First-principles data

| Compound | Symmetry | System | Method | Calculated band gap [eV] |
|---|---|---|---|---|
| InPt2Zn | No. 25 | in the unit cell of MgPt2In | HISS | 0.00 |
| Pt3Ni2Au | P4/mmm | at 10 GPa | HISS | 0.00 |
| MoN2NbTi2 | No. 44 | - | hybrid DFT (HSE06) | 0.00 |
| NP3Pt2 | No. 4 | -4.5% [010] uniaxial strain | hybrid DFT (HSE06) | 0.70 |
| CsNaS2 | No. 44 | - | hybrid DFT (HSE06) | 2.65 |
| AsMg2Pd3 | No. 166 | - | PBEsol+DMFT | 0.00 |
| Cu2GaMn | No. 225 | - | hybrid DFT (HSE06) | 0.00 |
| CMgMoNi2 | No. 123 | in the unit cell of MgFeNi2C | DFT (LDA) | 0.00 |